Simulation summary

Compound; Space group; Case; Method; Remark; Result
monolayer SnTe in the SnS structure; -; under +1% biaxial strain, homogeneous polarization switching with fixed lattice constants; DFT (r2SCAN); not checked against measurements; activation barrier for polarization switching 40.67 meV per 4-atom cell
Cu_6 cluster on low-cristobalite SiO2(101) with 4.9 single silanol groups per square nanometre; -; putative global minimum, unreacted with the surface; rev-vdW-DF2; "the same calculation in r2SCAN+rVV10 missed its lab check; may include a change of the surface itself; a cluster changed between flat and heaped in this method; the flat form isn't level"; adatom detachment energy (one atom, final state an isolated adatom) 2.54 eV
wurtzite Al0.75Sc0.25N in which Zn replaces 18.8% of the cations and 6.25% of the N sites are left vacant for charge compensation; -; zero stress, one Al27Sc12Zn9N45 special quasirandom structure (SQS), single-domain; DFT (PBEsol); not checked against measurements; "elastic stiffness C11 245 GPa; elastic stiffness C12 125 GPa; elastic stiffness C13 107 GPa; elastic stiffness C33 167 GPa; elastic stiffness C44 74 GPa"
formation of Ir(CO)2* and CH3C(O)CHC(CH2)O* from Ir(CH3C(O)CHC(CH2)O)(CO)2* on IrAl(110) terminated by both Al and Ir atoms; -; -; harmonic transition-state theory on r2SCAN+rVV10//rev-vdW-DF2; the same calculation in rev-vdW-DF2 missed its lab check on barriers; "log₁₀ of the forward rate constant k_f (s⁻¹) at 200 °C 3.0; log₁₀ of the forward rate constant k_f (s⁻¹) at 300 °C 5.0; log₁₀ of the forward rate constant k_f (s⁻¹) at 400 °C 6.3; log₁₀(k_−1/s⁻¹), reverse step, per site with θ = 1 for each reacting adsorbate, T = 300 °C 0.6"
Ru(0001)-(2×2)-O (0.25 ML, hcp sites); -; tricarbonyl(trimethylenemethane)ruthenium adsorbed, simulation cell cross-section 1.01 nm²; r2SCAN+rVV10; -; "change in the cell's dipole moment on adsorption (positive if its positive end points outward) 0.38 e Å; ΔΦ_ads -0.70 eV; adsorption-energy ZPE correction -0.01 eV; harmonic ΔS of adsorption at 250 °C and 1 bar -244 J/(mol K)"
gas-phase reaction SiH2(NMe3) → SiH2 + NMe3; -; -; PBE0-D3(BJ); -; "reactant Si-N distance to the leaving group 2.022 angstrom; overall Wiberg-Mayer bond order between the leaving ligand and the rest of the complex 0.55; k_rel (relaxed force constant) of the bond undergoing dissociation 125 N/m; Bader charge of the leaving ligand in the reactant 0.02 e; electronic dissociation energy to frozen fragments 166 kJ/mol"
SiH3SiH2* → SiH3* + SiH2* on Si-terminated tetragonal MoSi2(112); -; -; rev-vdW-DF2; not checked against measurements; reaction energy for separately adsorbed reactants and products -0.49 eV
transfer of one hydrogen atom from adsorbed CH3NH2 to the Mo/N-terminated β-Mo2N(001) surface to leave adsorbed CH2NH2; -; -; RPBE//rev-vdW-DF2; -; "E_a from the adsorbed reactant 1.08 eV; TS energy vs. gas-phase reactant 0.33 eV"
single Sr atom on freestanding graphene with a four-atom vacancy (one C atom and its three neighbours missing); -; -; RPBE on r2SCAN+rVV10 geometries; "not checked against measurements; leaving the opening costs more"; activation energy for penetration of the sheet from the site where it lands 2.53 eV
lutetium ruthenium germanide (LuRuGe); Pnma, No. 62; r2SCAN-relaxed structure, b < a < c; r2SCAN + Boltzmann transport with a constant mean free path; "this method missed its lab check; so anisotropic that a polycrystal's value can lie far from the mean"; "apparent carrier concentration from the magnitude of the mean Hall coefficient at 295 K 1.29 ×10²² cm⁻³; Hall mobility per nm of mean free path at 295 K 3.30 cm²/(V s)"
α-aluminium oxide; -; iron dopant on an aluminum site, charge -2, spin 3/2, about C3 symmetry, nucleus: Fe with 6 O at 2.02 to 2.29 Å, part of the defect and with the most spin; DD-PBE0 on HSE06 geometries; "transition-metal guests' couplings missed their lab check; the orbital term is left out, and may be large"; "⁵⁷Fe Fermi contact coupling -19.2 MHz; axial component T of the ⁵⁷Fe hyperfine tensor (A∥ = a_iso + 2T) 1.92 MHz"
Y–Ga co-doped polar o-phase ZrO2 (Pca2_1) with Y on 3.12% and Ga on 3.12% of cation sites, compensated by vacancies on 1.56% of O sites; -; 0 GPa, Zr30YGaO63 quasirandom supercell, single configuration; DFT (LDA); -; "orientationally averaged static dielectric constant, clamped cell 26.2; clamped static relative permittivity along a (long axis) 21.5; ε_22^S (static) 26.8; static dielectric constant along the polar c axis at fixed strain 30.4"
polar orthorhombic (Pca21) HfO2 with Zr on 50% of the cation sites; -; stress-free, one quasi-random Hf16Zr16O64 cell; hybrid DFT (HSE06); -; "orientationally averaged static dielectric constant, clamped cell 22.7; clamped static relative permittivity along a (long axis) 19.7; ε_22^S (static) 24.6; static dielectric constant along the polar c axis at fixed strain 23.7"
InGaZnO4 (amorphous, low density, 5.24 g/cm³); -; "Zn atom (bonded to 4 O; 3.06 Å from the defect) at an O vacancy holding one H (charge -1; as H on metal; the missing O was bonded to 2 Ga and 1 Zn; nearest metals Ga at 1.8 Å, Ga at 1.9 Å, Zn at 2.4 Å, Zn at 3.1 Å and Zn at 3.3 Å)"; LAK on r2SCAN geometries; "such values missed their lab check; a learned potential made the glass; metals trap two of the electrons, and in HSE06 such forms are almost never as stable as charge +1"; zinc-67 quadrupolar coupling C_Q 15.1 MHz
F⁻ formation from gaseous GeF(NH2)2 by electron-induced ion-pair dissociation, leaving Ge(NH2)2⁺; -; -; PBE0-D3(BJ)//ωB97X-D3(BJ); not checked against measurements; thermochemical reaction threshold ΔE(0 K) 8.59 eV
intermetallic CuAl; C2/m, No. 12; nickel dopant on a copper site, Cu site, Wyckoff position 4i, nearest neighbor Al at 2.38 Å, β = 125°; r2SCAN + defect scattering theory; not checked against measurements; "Tr(Δρ_0)/(3c) (c → 0) 0.921 μΩ cm per at.%; residual resistivity increase per at.% of defects along [100], dilute limit 1.09 μΩ cm per at.%; b-axis residual resistivity per atomic percent in the dilute limit 0.777 μΩ cm per at.%; Δρ_0,c per at.% in the dilute limit 0.830 μΩ cm per at.%"
the reaction HCl* → Cl* + H* on Si-terminated C54-TiSi2(111) precovered with 10.3 Cl per nm²; -; 1.36 nm² cell; optB88-vdW//rev-vdW-DF2; "the same calculation in rev-vdW-DF2 missed its lab check on clean surfaces' barriers; the surface itself rearranges; the layer rearranges into a lower form than its reference; an adsorbed state may be short-lived; the layer has a lower arrangement that the search missed; counts from the reactant's rearranged layer; may include a further rebuilding of the surface; the saddle is mainly another motion than the bond's breaking"; "E_a from the adsorbed reactant 0.72 eV; reverse barrier referenced to the products adsorbed separately 1.37 eV"
bare W(110); -; "reaction [C5H4N]* + HfCp2Me2 → Me* + [C5H4N]Hf(C5H5)2Me* (HfCp2Me2 = bis(cyclopentadienyl)dimethylhafnium) at a full inhibitor layer of pyridine (bound by pyridine → C5H4N* + ½ H2; 4.7 per nm²), 1.48 nm² cell, gas at 10 Pa"; transition-state theory on rev-vdW-DF2//r2SCAN+rVV10; "not checked against measurements; a higher saddle may lie on the way; from a constrained structure, not a true saddle; the product can fall back, so it assumes a further step that takes 1 s; with estimated vibrations"; "log10 of the net rate per site in s⁻¹ at 150 °C, ignoring competing reactions -33.8; log10 of the net rate per site in s⁻¹ at 250 °C, ignoring competing reactions -30.5; log10 of the net rate per site in s⁻¹ at 350 °C, ignoring competing reactions -28.2"
ε-hafnium(II) hydride; I4/mmm, No. 139; at the r2SCAN equilibrium geometry; PBEsol + Boltzmann transport with a constant mean free path; not checked against measurements; "orbital MR (B ⊥ I, Bλ = 100 T nm, three-axis average) 1.5 %; orbital MR (B ⊥ I, Bλ = 1000 T nm, three-axis average) 69 %; longitudinal Lorentz-force magnetoresistance Δρ/ρ_0 (three-axis mean, B × mean free path = 100 T nm) 0.81 %; longitudinal Lorentz-force magnetoresistance Δρ/ρ_0 (three-axis mean, B × mean free path = 1000 T nm) 23 %"
anatase TiO2(101) covered with 10.3 F per nm²; -; ligand transfer F* + SiCl2(CH3)2 → Cl* + SiFCl(CH3)2, which hands Cl to a top Ti atom (originally bonded to 4 O and 2 F), 1.16 nm^2 surface supercell; rev-vdW-DF2//r2SCAN+rVV10; "not checked against measurements; includes a rearrangement after desorption"; E_des(product) -0.52 eV
4H-carborundum; P63mc, No. 186; copper dopant on a silicon site, hexagonal Si site, spin moment 3 μB in charge state 0 and 2 μB in charge state -1; HISS + one-dimensional multiphonon theory with HSE06 coupling; "other routes probably dominate; such values missed their lab check badly, and real capture can be far faster"; direct non-radiative multiphonon capture cross-section for holes at room temperature, defect initially in charge state -1 2e-23 cm²
HF-assisted H2O2 oxidation of the Si-Si bond of the Si model cluster Si(SiH3)(OH)2-SiH3 in aqueous solution; -; 3 extra explicit H2O, preassociated etchant at 1 mol/L, multistep oxidation; ωB97M-V/SMD//B3LYP-D4; this method missed its lab check; "ΔE_el(separated reactants → reactant complex) -43.0 kJ/mol; relative electronic energy of TS1 (Si–O formation and H transfer, separated reactants set to zero) 15.2 kJ/mol; adduct-intermediate electronic energy measured from the reactants at infinite separation 6.9 kJ/mol; electronic energy of the second transition state relative to the separated reactants (Si-O forms, Si-Si breaks, O-O breaks and 2 H transfers) 34.8 kJ/mol; electronic energy of the post-reactive complex measured from the reactants at infinite separation -594.8 kJ/mol"
amorphous InGaO_x (In/Ga = 3/1); -; "O vacancy (charge +1; the missing O was bonded to 3 In and 1 Ga; nearest metals Ga at 1.7 Å, In at 1.9 Å, In at 2.4 Å, In at 3.2 Å and Ga at 3.4 Å)"; HSE06 on r2SCAN geometries; "not checked against measurements; a learned potential made the glass; it may ionize in a larger cell; this form is never the stable one in HSE06"; "standard deviation of the complete electron paramagnetic resonance line shape from hyperfine coupling to indium, gallium and hydrogen nuclei 318.7 mT; rms width of the whole ESR spectrum from In, Ga and H hyperfine coupling with the dominant nucleus omitted 45.3 mT; fractional spin participation ratio in a supercell of approximately 180 atoms 0.049"
SiH2Cl2 on the GaN(0001) surface with 3/4 ML NH2 and 1/4 ML NH3 on the top Ga atoms; -; adsorbed without dissociation, 0.95/nm²; ωB97M-V//r2SCAN+rVV10; "not checked against measurements; the slab has an unscreened polarization field"; energy of adsorption, negative when adsorption is favorable -0.42 eV